DFT results

* reaction Cu(hfac)2(g) + 2 Al(CH3)3(g) + 21/2 H2(g) → CuAl(s) + Al(hfac)(CH3)2(g) + CH3CCH(g) + C2H4(g) + 4 CH4(g) + 2 H2O(g) + 6 HF(g), hfac: hexafluoroacetylacetonate: ωB97M(2) with measured sublimation enthalpies and rev-vdW-DF2's formation energy of the solid (remark: the same calculation in ωB97M-V missed its lab check) enthalpy of reaction at 298 K -8.37 eV
* gaseous Pt(CH3)2Cp(OH): ωB97X-D3(BJ) magnitude of the dipole moment 3.42 D
* α-AlF3(01-12), 5c site, ligand transfer F* + Al(C2H5)3 → C2H5* + AlF(C2H5)2, which hands C2H5 to a top Al atom (originally bonded to 5 F), 1.92 nm² cell: r2SCAN+rVV10 (remark: this method missed its lab check on barriers; a higher saddle may lie on the way; a lower path may exist; a more strongly bound state lies off this path; the product has a lower form) Ea,overall (largest rise from any state to a later one, incl. desorption) 3.31 eV
* Ru [Fm-3m], in shear on (111) along [11-2], other stresses relaxed: RPBE (remark: the same calculation in r2SCAN missed its lab check; in r2SCAN an instability sets in before the peak) ideal shear strength (first maximum of the true stress) 21.4 GPa
* Ruddlesden-Popper Sr5Ti4O13 with 2 La for Sr and 2 Al for Ti in 2 formula units, lowest arrangement found, stress-free, space group P-1, the ideal Ruddlesden-Popper cell's axes a ≤ b: LDA (remark: not checked against measurements) cell parameter a 3.825 Å, b-axis lattice constant 3.825 Å, lattice parameter c 35.282 Å, formula-unit volume 258.12 Å3, average inter-octahedral bond angle at the shared anions 172.8 degrees, maximum lattice angle deviation from 90° 0.1 degrees
* wurtzite GaN [P6_3mc, #186], Li–In defect pair (LiGa–InGa), charge 0, spin 1, about C1 symmetry, nucleus: In with 4 N at 2.09 to 2.12 Å, part of the defect, 3.81 Å from the atom with the most spin: DD-PBE0 on HSE06 geometries e²Qq/h of ¹¹⁵In -76.2 MHz, net spin within the atom's Voronoi cell 0.002 electrons
* interfacial diffusion of Zn along the Ti-terminated Rh(111)–TiN(111) coincidence boundary, matched at 16:13 surface cells, rotated by 13.9°, TiN strained by -0.4% and -0.4%: PBEsol (remark: the same calculation in r2SCAN missed its lab check; an idealized interface) substitutional Zn energy relative to the most stable Zn site there 0.00 eV
* I2 adsorbed on Si-terminated MnP-type RhSi(011) (axes b < a < c) precovered with 8.8 Cl per nm², 1.58 nm² cell: RPBE//rev-vdW-DF2 (remark: the same calculation in rev-vdW-DF2 missed its lab check on clean surfaces) adsorption energy (negative values indicate binding) 0.62 eV